thermal ALD of molybdenum films on Mo(110) from MoO2Cl2, with Zn(C2H5)2 as the second reactant, doses: 10 Pa for 2 s then 100 Pa for 10 s, with 5 s purges by a mean-field microkinetic model on RPBE//rev-vdW-DF2 (worse than guessing on published processes) (remark: this model missed its lab check; saturation is unsure, as dense layers rebuild the surface; no growth of Mo; that may be false, as this functional puts deposition too far uphill) => net growth per cycle (GPC) of Mo at 100 °C 0.00 atoms/nm², net growth per cycle (GPC) of Mo at 200 °C 0.00 atoms/nm², net growth per cycle (GPC) of Mo at 300 °C 0.00 atoms/nm², net growth per cycle (GPC) of Mo at 400 °C 0.00 atoms/nm²